Computed values

Crystal & Space group & System & Theory & Result \\
\hline
Ba2P2TeO9 & P-1 & Ba on Te's site, in the growth that favours it most & r2SCAN with HSE06 band edges & defect formation energy with E$_{F}$ halfway between the VBM and CBM 0.95 eV \\
orthorhombic LaRhHg & Cmcm, no. 63 & - & r²SCAN & Hg-site V$_{zz}$ -27.1 ×10²¹ V/m²; asymmetry parameter η of the Hg EFG tensor 0.05; Hg quadrupolar coupling constant C$_{Q}$ (absolute value) 254 MHz; max. NQR freq. (Hg) 127 MHz \\
cubic Sr$_{2}$NiO$_{4}$ & Fd$\bar{3}$m, no. 227 & - & HSE & size of the largest magnetic moment inside any nickel atomic sphere 2.17 Bohr magnetons; size of the largest magnetic moment inside any oxygen atomic sphere 0.41 Bohr magnetons \\
orthorhombic V$_{6}$NiRu$_{5}$ & Imm2, no. 44 & - & r²SCAN & minimum V–Ru interatomic distance 2.45 Å; minimum V–Ni interatomic distance 2.46 Å \\
orthorhombic K$_{4}$AuOBr & Cmcm, no. 63 & - & r2SCAN+rVV10 & Au-site V$_{zz}$ -0.38 ×10²¹ V/m²; asymmetry parameter η of the Au EFG tensor 0.26; Au quadrupolar coupling constant C$_{Q}$ (absolute value) 4.97 MHz; max. NQR freq. (Au) 2.51 MHz \\
gahnite (zinc aluminate) & - & Al-on-Zn antisite & r2SCAN with HSE06 band edges & (+/0) level relative to the valence band maximum 5.92 eV \\
tetragonal KHgIn$_{3}$ & I4mm, no. 107 & - & r²SCAN & Hg-site V$_{zz}$ -16.6 ×10²¹ V/m²; asymmetry parameter η of the Hg EFG tensor 0.00 \\
orthorhombic Hf$_{3}$Fe$_{4}$P$_{4}$ & Immm, no. 71 & - & r2SCAN+SOC & Fe orbital moment for magnetization along the b axis 0.078 Bohr magnetons \\